Calculated properties

cubic IrAl (Pm-3m), Na diffusion by exchange with a vacancy, on the Ir sublattice, in a pair with one Ir vacancy
functional: r2SCAN
Bader atomic charge of sodium in the transition-state configuration: 0.73 e
local magnetic moment on Na in the transition state: 0 μ_B
saddle-point relaxation volume: 7.8 Å^3
shortest Na-Al interatomic distance at the saddle point: 2.64 angstrom
shortest Na-Ir interatomic distance at the saddle point: 2.85 angstrom

VN (P-6m2), Na migration by the interstitial mechanism
functional: r2SCAN
remark: a structure wasn't relaxed in its final electronic state
net atomic charge of Na from Bader analysis, lowest-energy state: 0.77 e
μ(Na) in the lowest-energy state: 0.04 μ_B
ΔV_rel (ground state): 14.5 Å^3
minimum Na-V distance in the ground state: 1.95 angstrom
minimum Na-N distance in the ground state: 2.11 angstrom

tetragonal NbAl3 (I4/mmm), point defect Na_Al, most stable of the symmetry-inequivalent sites
functional: r2SCAN
Bader charge on Na: 0.70 e
magnetic moment on the Na atom: 0 μ_B
Ω_rel: 7.1 Å^3
shortest Na-Nb interatomic distance: 2.81 angstrom
shortest Na-Al interatomic distance: 2.88 angstrom

cubic Ni3Si (Pm-3m), migration of the Na interstitial
functional: r2SCAN
Bader atomic charge of sodium in the transition-state configuration: 0.71 e
local magnetic moment on Na in the transition state: 0 μ_B
saddle-point relaxation volume: 25.6 Å^3
shortest Na-Ni interatomic distance at the saddle point: 2.06 angstrom
shortest Na-Si interatomic distance at the saddle point: 2.27 angstrom

hexagonal HfB2 (P6/mmm), Na diffusion by exchange with a vacancy, on the Hf sublattice, in a pair with one Hf vacancy
functional: r2SCAN
net atomic charge of Na from Bader analysis, lowest-energy state: 0.79 e
μ(Na) in the lowest-energy state: 0 μ_B
ΔV_rel (ground state): -1.6 Å^3
minimum Na-B distance in the ground state: 2.51 angstrom
minimum Na-Hf distance in the ground state: 3.12 angstrom

Ti2CN (I41/amd), Na on Ti's site, an ordered alloy
functional: r2SCAN
Bader charge on Na: 0.80 e
magnetic moment on the Na atom: 0 μ_B
Ω_rel: 3.2 Å^3
shortest Na-N interatomic distance: 2.21 angstrom
shortest Na-C interatomic distance: 2.24 angstrom